First-principles data

a Ga vacancy with added 3 H near the interface of amorphous Al2O3 on amorphous InGaZnO4 (2.2 Å into the amorphous InGaZnO4 from interface 1) was studied in HSE06 hybrid DFT (remark: one site in one model; this method missed its lab check), where its one third of the trace of the 17O hyperfine tensor A, atom with the most spin, charge state +4 equals -45.2 MHz.